Simulation summary

PbSc2ZrO6 (R32) by PBEsol -> atomic volume 12.6 Å³ per atom
ZrPbAl2O6 (R3, rhombohedral) by r2SCAN -> atomic volume 10.8 Å³ per atom
CsCrTe2 (R3m), at 1 GPa by SCAN -> atomic volume 31.6 Å³ per atom
ordered In0.5Ga0.5Te (I222, orthorhombic), at 0.5 GPa by r²SCAN+rVV10 -> atomic volume 29.4 Å³ per atom
LaAg2Zn (C2/c) by PBEsol -> atomic volume 21.0 Å³ per atom
In3Ga2P2Sb3 (R3m) by r2SCAN -> atomic volume 28.9 Å³ per atom
La2Y4Au4ZnAgIn6 (Imm2) by r2SCAN -> atomic volume 23.7 Å³ per atom
Ni3Fe8Mn (Pmmm, orthorhombic), at 10 GPa by SevenNet-l3i5 (machine-learned potential) -> atomic volume 10.9 Å³ per atom
CH3SiNO (Pnma, orthorhombic) by r²SCAN+D3(BJ) (remark: doubtful) -> atomic volume 12.1 Å³ per atom
GaPdIrFe (F-43m, cubic) by PBEsol -> atomic volume 13.6 Å³ per atom
Ga4N3P (Amm2) by GFN1-xTB (tight binding) -> atomic volume 15.4 Å³ per atom
W8Al (I4/mmm, tetragonal) by SG4 -> atomic volume 15.6 Å³ per atom